First-principles data

According to r²SCAN+SOC, TaZr$_2$HfS$_8$ (space group No. 12) has an electronic density of states near the Fermi level (within about 0.4 eV) of 0.287 states/eV per atom. According to r²SCAN+rVV10, a $\mathrm{In_{Mg}}$ center in ordered MgSnP$_{1.5}$As$_{0.5}$ (space group No. 5) (1 in 12) (remark: doubtful) has a substitution energy of 1.55 eV.